Simulation summary

| formula | space group | system | method | remark | result |
|---|---|---|---|---|---|
| Ti<sub>5</sub>TaAl<sub>6</sub> | Cmmm | Al<sub>Ti</sub><sup>0</sup> (next to 8 Al, 1 Ta and 3 Ti), 36 atoms per supercell | HSE06 | - | density of states within about 0.4 eV of the Fermi level 0.498 states/eV per atom |
| Ca<sub>2</sub>Mn<sub>2</sub>CuNiAs<sub>4</sub> | I2<sub>1</sub>2<sub>1</sub>2<sub>1</sub> | - | r2SCAN | - | density of states within about 0.4 eV of the Fermi level 0.371 states/eV per atom; spin polarisation near the Fermi level 3.91 %; largest spin moment on one atom 3.988 μB; energy of mixing from Ca2Cu3NiAs4 and Ca2Mn3NiAs4 in the P-4m2 structure -13.47 meV/atom |
| ScPd14Ag | P4/mmm | neutral O interstitial, 32-atom cell | HSE06 | - | density of states within about 0.4 eV of the Fermi level 0.720 states/eV per atom |
| V<sub>2</sub>Nb<sub>3</sub>Ta<sub>2</sub>C<sub>7</sub> | R3m | Ge<sub>C</sub> (site 6 of 7), 4.76% Ge substitution | HSE06 | - | density of states within about 0.4 eV of the Fermi level 0.336 states/eV per atom |
| MoCr4Pt | F-43m | - | LAK | - | density of states within about 0.4 eV of the Fermi level 0.893 states/eV per atom |
| CrNi<sub>14</sub>Cu | P4/mmm | B<sub>i</sub><sup>0</sup>, 32 atoms per supercell | PBEsol | - | density of states within about 0.4 eV of the Fermi level 1.474 states/eV per atom; spin polarisation near the Fermi level -24.41 %; net spin moment of the cell 11.4 μB; largest spin moment on one atom 0.910 μB |
| V-phase Sc<sub>2</sub>AlSi<sub>2</sub> | - | - | r2SCAN+SOC | - | density of states within about 0.4 eV of the Fermi level 0.352 states/eV per atom |
| SrPd<sub>2</sub>As<sub>4</sub> | I4/mmm | - | HSE06 | - | density of states within about 0.4 eV of the Fermi level 0.188 states/eV per atom; shear modulus (Hill average) 20.11 GPa; Young's modulus (Hill average) 55.53 GPa; elastic constant C11 136.9 GPa; elastic constant C12 41.50 GPa; elastic constant C13 55.81 GPa |
| ordered Zr<sub>0.5</sub>Ti<sub>0.5</sub>Se<sub>2</sub> | P2/m | Bi<sub>Se</sub> (next to 2 Ti and 1 Zr), 25% Bi substitution | r2SCAN+D3(BJ)+SOC | - | density of states within about 0.4 eV of the Fermi level 0.515 states/eV per atom |
| Zn<sub>3</sub>InFeO<sub>6</sub> | R3m | Cu<sub>i</sub><sup>0</sup>, 33 atoms per supercell | PBEsol | not the ground state | density of states within about 0.4 eV of the Fermi level 0.248 states/eV per atom; spin polarisation near the Fermi level -57.74 %; net spin moment of the cell 9.411 μB; largest spin moment on one atom 3.242 μB |
| CaAg<sub>2</sub>Zn<sub>2</sub> | I4/mmm | Au<sub>Ag</sub>, 1/10 substitution | r2SCAN | - | density of states within about 0.4 eV of the Fermi level 0.409 states/eV per atom |
| Ti<sub>15</sub>In<sub>6</sub>BiAs<sub>2</sub> | Fmmm | - | PBEsol | - | density of states within about 0.4 eV of the Fermi level 0.863 states/eV per atom; shear modulus (Hill average) 57.40 GPa; Young's modulus (Hill average) 148.3 GPa; highest zone-centre vibration of the computed cell 284.3 cm⁻¹; energy of mixing from Ti5In2Bi and Ti5In2As in the I4/mmm structure 8.384 meV/atom; Poisson's ratio (Hill average) 0.292 |